Task: estimate the DFT-r2SCAN result for MgNbNi2 intermetallic (Fm-3m, no. 225).
Answer: reflection dip wavelength λ_dip 510 nm and minimum reflectance of the dip 50 %

Task: estimate the DFT-r2SCAN result for Mg8Au3Sn2 intermetallic (Cmmm, no. 65).
Answer: reflection dip wavelength λ_dip 540 nm and minimum reflectance of the dip 50 %

Q: What does r2SCAN+rVV10 give for Sb1 Sm1 Te1 (P4/nmm, no. 129)?
A: The reflection dip wavelength λ_dip is 560 nm and the minimum reflectance of the dip is 28 %.

Q: What does DFT-r2SCAN give for Zr3PdAl3Si2 (P-62m)?
A: The reflection dip wavelength λ_dip is 460 nm and the minimum reflectance of the dip is 46 %.